When CdThF₆ in #225 (cell parameters taken from CaThF₆) is calculated with r²SCAN+D3(BJ), the static dielectric constant is 5.5.
When BaZnOTe in P63mc is calculated with PBEsol, the static dielectric constant is 12.0.
When SiSO in #24 is calculated with GAM, the static dielectric constant is 5.8.
When Li₂ClI in #122 (biaxial ε_∥ = -3%, (001) plane) is calculated with PBEsol, the static dielectric constant is 5.1.
We ran r2SCAN on ZnGe₂O₅ in #15 and found that its static dielectric constant is 10.3.
When β-YPS (biaxial ε_∥ = -1%, (001) plane) is calculated with PBEsol, the static dielectric constant is 9.1.
We ran r2SCAN on AlGaO₂ in #44 and found that its static dielectric constant is 10.0.
We ran r²SCAN+D4 on Ca4S3Se in P4/mmm (at 0.5 GPa) and found that its static dielectric constant is 10.8.
We ran PBEsol on Sr₂CaSnTe₄ in #10 and found that its static dielectric constant is 19.2.
When Mg₂GaAsN₄ in #31 is calculated with PBEsol, the static dielectric constant is 9.3.
When Mg₄STe₃ in #160 is calculated with r2SCAN, the static dielectric constant is 7.4.
When La2O3 in Pbcn is calculated with PBEsol, the static dielectric constant is 25.6. In the lab, La2O3 (hexagonal, P-3m1) shows a static permittivity of 30.
When Be2Sn2P3As in C2 (+1.2% biaxial strain in the (001) plane) is calculated with r2SCAN (remark: doubtful), the static dielectric constant is 12.3.
We ran r2SCAN on Mg₂Be₄SeS₅ in #1 and found that its static dielectric constant is 7.4.
When CsAcSeTe in R3m is calculated with r2SCAN, the static dielectric constant is 11.0.
We ran PBEsol on ScCa2BiO6 in R3 (+3.38% shear strain between [0001] and [11-20]) and found that its static dielectric constant is 17.3.
We ran r²SCAN+D3(BJ)-ATM on ScHfTaO6 in P42nm and found that its static dielectric constant is 30.2.
We ran PBEsol on B₃As₂Sb in #44 (biaxial ε_∥ = -2.4%, (010) plane) (remark: doubtful) and found that its static dielectric constant is 10.8.
We ran PBEsol on wurtzite InP in P63mc (-0.8% biaxial strain in the (11-20) plane) (remark: doubtful) and found that its static dielectric constant is 13.9. In the lab, unstrained InP (zincblende, F-43m) shows a static permittivity of 12.6 (300 K).
We ran PBEsol on rhombohedral β-CuCNS ([112̄0] axis strained by +2%, remaining dimensions unchanged) and found that its static dielectric constant is 5.7.
When tetragonal silicon(IV) sulfide (+3.38% shear deformation between [110] and [001]) is calculated with PBEsol, the static dielectric constant is 7.9.
When Na₂La₄Ta₂S₁₁O in #1 is calculated with PBEsol, the static dielectric constant is 28.3.
When BaSeCl in Immm is calculated with r2SCAN, the static dielectric constant is 7.1.
When CsRb₃Sr₂Ca₂As₄ in #42 (1.5 GPa) is calculated with r2SCAN, the static dielectric constant is 11.2.
We ran r2SCAN on Y₂CN₂O₂ in #164 (cell parameters taken from Lu₂CN₂O₂) and found that its static dielectric constant is 9.8.
When LaNbSe₄ in #13 is calculated with r2SCAN (remark: doubtful), the static dielectric constant is 24.3.
When Ba₂SiSe₄ in #11 is calculated with PBEsol, the static dielectric constant is 15.3.
When Ca₂SeF₂ in #139 is calculated with PBEsol, the static dielectric constant is 15.2.
When SrPtO₃ in #182 is calculated with PBEsol, the static dielectric constant is 9.5.
We ran PBEsol on Rb2CdF2Br2 in I4/mmm (on the lattice of Rb2CdF2Cl2) and found that its static dielectric constant is 6.5.
When Cs5H3F2 in C2/m is calculated with PBEsol, the static dielectric constant is 10.0.
When BaInAs in #156 is calculated with PBEsol (remark: doubtful), the static dielectric constant is 23.2.